Within RPBE, Cu3Au-type Zn₃Ti is found to have an elastic constant C44 of 70.19 GPa, a Poisson's ratio (Hill average) of 0.305, a longitudinal speed of sound in a polycrystal of 4.730 km/s, a transverse speed of sound in a polycrystal of 2.503 km/s and an elastic Debye temperature of 333.7 K. Within MACE-MPA-0 (machine-learned potential), SnGe (R3̄m) is found to have an elastic constant C44 of 15.42 GPa. Within GFN1-xTB (tight binding), In2Ga3N5 (R3m) is found to have an elastic constant C44 of 36.79 GPa. Within MACE-MPA-0 (machine-learned potential), SnPbCs₂Cl₆ (P4/mmm) is found to have an elastic constant C44 of 6.91 GPa, a Poisson's ratio (Hill average) of 0.296, a longitudinal speed of sound in a polycrystal of 3.181 km/s, a transverse speed of sound in a polycrystal of 1.713 km/s and an elastic Debye temperature of 171.0 K. Sc₃Hf (P6̄m2) was studied in PET-OMAD-S (machine-learned potential), where its elastic constant C44 equals 28.75 GPa, its Poisson's ratio (Hill average) equals 0.278, its longitudinal speed of sound in a polycrystal equals 4.127 km/s, its transverse speed of sound in a polycrystal equals 2.287 km/s and its elastic Debye temperature equals 267.0 K. Within MACE-MPA-0 (machine-learned potential), GaSbO4 (P3121) is found to have an elastic constant C44 of 15.21 GPa, a Poisson's ratio (Hill average) of 0.287, a longitudinal speed of sound in a polycrystal of 3.062 km/s, a transverse speed of sound in a polycrystal of 1.674 km/s and an elastic Debye temperature of 220.1 K. Sn₂RbAsBr₂ (P6̄m2) (on the lattice of RbPb2AsBr2) was studied in PET-OMat-S (machine-learned potential), where its elastic constant C44 equals 9.27 GPa, its Poisson's ratio (Hill average) equals 0.312, its longitudinal speed of sound in a polycrystal equals 2.744 km/s, its transverse speed of sound in a polycrystal equals 1.433 km/s and its elastic Debye temperature equals 145.9 K. Within DFT-PBEsol, FeCo₃ (Pm3̄m) (on the lattice of Pt3Fe) is found to have an elastic constant C44 of 39.52 GPa, a largest spin moment on one atom of 2.901 μB, a Poisson's ratio (Hill average) of 0.170, a longitudinal speed of sound in a polycrystal of 3.240 km/s, a transverse speed of sound in a polycrystal of 2.044 km/s and an elastic Debye temperature of 275.7 K. GaAuCs₂I₆ (P4/mmm) was studied in MACE-MPA-0 (machine-learned potential), where its elastic constant C44 equals 7.39 GPa, its Poisson's ratio (Hill average) equals 0.302, its longitudinal speed of sound in a polycrystal equals 2.322 km/s, its transverse speed of sound in a polycrystal equals 1.237 km/s and its elastic Debye temperature equals 118.8 K. Fe₂CuSr₃O₆ (P4/mmm) was studied in MACE-MPA-0 (machine-learned potential), where its elastic constant C44 equals 33.65 GPa. Within PBE+D3(BJ), HfSTe (P6₃mc) is found to have an elastic constant C44 of 8.83 GPa and a Poisson's ratio (Hill average) of 0.310. Within MACE-MPA-0 (machine-learned potential), Mg2GeSiO6 (R3) is found to have an elastic constant C44 of 85.17 GPa, a Poisson's ratio (Hill average) of 0.250, a longitudinal speed of sound in a polycrystal of 8.613 km/s, a transverse speed of sound in a polycrystal of 4.975 km/s and an elastic Debye temperature of 775.0 K. AlGa₅P₅Sb (P3m1) (on the lattice of Ga5AlAs5Sb) was studied in DFT-PBEsol, where its elastic constant C44 equals 34.58 GPa. HfSnGe2O8 (I-4) was studied in MACE-MPA-0 (machine-learned potential), where its elastic constant C44 equals 47.92 GPa. Within PET-OMat-S+D3(BJ) (machine-learned potential), ZnCdTe₂ (P3m1) is found to have an elastic constant C44 of 12.76 GPa, a Poisson's ratio (Hill average) of 0.343, a longitudinal speed of sound in a polycrystal of 3.321 km/s, a transverse speed of sound in a polycrystal of 1.624 km/s and an elastic Debye temperature of 172.2 K. Ga2TeSe (P3m1) was studied in MACE-MPA-0+D3(BJ) (machine-learned potential), where its elastic constant C44 equals 13.46 GPa and its Poisson's ratio (Hill average) equals 0.250. ZrVCN (R3m) was studied in SevenNet-0 (machine-learned potential), where its elastic constant C44 equals 62.77 GPa, its Poisson's ratio (Hill average) equals 0.383, its longitudinal speed of sound in a polycrystal equals 7.020 km/s, its transverse speed of sound in a polycrystal equals 3.056 km/s and its elastic Debye temperature equals 465.4 K. Within PET-OMAD-S (machine-learned potential), Zn₂Hg₃Se₂Te₃ (R3m) is found to have an elastic constant C44 of 13.83 GPa. Within MEAM (force field), Ni₈CoFe₂Mn (P4/mmm) is found to have an elastic constant C44 of 102.8 GPa. SrPbF₂I₂ (R3̄m) was studied in PET-MAD-S 1.6+D3(BJ) (machine-learned potential), where its elastic constant C44 equals 1.81 GPa and its Poisson's ratio (Hill average) equals 0.339. Within DFT (LDA), Pb₂Ge (Fm3̄m) is found to have an elastic constant C44 of 2.67 GPa, a Poisson's ratio (Hill average) of 0.456, a longitudinal speed of sound in a polycrystal of 2.406 km/s, a transverse speed of sound in a polycrystal of 0.686 km/s and an elastic Debye temperature of 76.44 K. Cd₆SSe₅ (R3) was studied in Stillinger-Weber (force field), where its elastic constant C44 equals 30.34 GPa, its Poisson's ratio (Hill average) equals 0.250, its longitudinal speed of sound in a polycrystal equals 4.190 km/s, its transverse speed of sound in a polycrystal equals 2.418 km/s and its elastic Debye temperature equals 265.8 K. Bi₂Mg₂Sr (P3̄m1) was studied in SevenNet-l3i5 (machine-learned potential), where its elastic constant C44 equals 13.65 GPa, its Poisson's ratio (Hill average) equals 0.341, its longitudinal speed of sound in a polycrystal equals 2.925 km/s, its transverse speed of sound in a polycrystal equals 1.436 km/s and its elastic Debye temperature equals 149.8 K. TaSiC2 (P-4m2) was studied in PET-OMat-S (machine-learned potential), where its elastic constant C44 equals 48.67 GPa.